{"formula": "SrLa2Sn2", "sg": "P4/mbm", "xc": "SG4", "remark": "doubtful: it includes the strain energy of another functional's geometry", "formation energy [eV per atom]": -0.70}
{"formula": "NaSr3PbB3N6", "sg": "R-3m", "xc": "HSE06", "mean electron effective mass [electron masses]": 0.59}
{"formula": "Ca3NbN3", "sg": "Cmcm", "case": "neutral Ca vacancy (4-fold site), 28-atom cell", "xc": "r2SCAN", "mean outward shift of the defect site's first shell of neighbours [Å]": 0.201, "largest shift of a host atom [Å]": 0.352}
{"formula": "Ir2Ni", "sg": "Immm", "xc": "MACE-MPA-0 (machine-learned potential)", "volume [Å³ per atom]": 13.4}
{"formula": "La2Ni3Pd2Au2", "sg": "Fmm2", "xc": "HSE12s", "density of states within about 0.4 eV of the Fermi level [states/eV per atom]": 0.317}
{"formula": "Sc2ZrZn", "case": "(110) surface slab, thickness t ≈ 9 Å (ordered-cell indices), Al substitution at the outermost Sc sites", "xc": "mTASK", "work function [eV]": 3.24}
{"formula": "NaCaLuH6", "sg": "P-6", "case": "neutral calcium-on-lutetium antisite (Ca_Lu), periodic cell with 54 atoms", "xc": "TASK", "computed widest gap near the Fermi level [eV]": 4.626, "computed gap between filled and empty levels [eV]": 0.000}
{"formula": "TiPdP", "sg": "Pnma", "case": "(001) surface, 14.6 Å thin film", "xc": "HSE12s", "computed band gap [eV]": 0.00}
{"formula": "Nb3Mo5", "sg": "Im-3m", "xc": "LDA (VWN)", "density of states within about 0.4 eV of the Fermi level [states/eV per atom]": 0.583}
{"formula": "CdI2-type silicon disulfide", "case": "iron incorporated on the silicon sublattice (Fe_Si), site fraction 1/9", "xc": "r2SCAN+D3(BJ)", "substitution energy [eV]": 0.92}
{"formula": "Hf3Pt2PdZnIn2", "sg": "Amm2", "case": "(010) surface, 19.3 Å thin film", "xc": "HSE03", "remark": "doubtful: it includes the strain energy of another functional's geometry", "surface energy [J/m²]": 1.82}
{"formula": "CoGa5", "sg": "I4/mcm", "case": "neutral boron interstitial (B_i), periodic cell with 24 atoms", "xc": "AM05", "density of states within about 0.4 eV of the Fermi level [states/eV per atom]": 0.253}
{"formula": "FeNi5", "sg": "Pmmm", "xc": "PET-OMat-S (machine-learned potential)", "lowest optical phonon at the zone centre (negative if imaginary) [cm⁻¹]": 100.6}
{"formula": "molybdenum diphosphide", "sg": "Cmc21", "case": "indium incorporated on the molybdenum sublattice (In_Mo), site fraction 1/12", "xc": "HSE06", "density of states within about 0.4 eV of the Fermi level [states/eV per atom]": 0.150}
{"formula": "SrRh2Ga2", "sg": "Cmme", "case": "silicon incorporated on the gallium sublattice (Si_Ga) (4-fold site), site fraction 1/12", "xc": "PET-OMat-S (machine-learned potential)", "substitution energy [eV]": -0.38}
{"formula": "ZrCuGaGe", "sg": "P4/nmm", "xc": "optPBE-vdW", "density of states within about 0.4 eV of the Fermi level [states/eV per atom]": 0.503}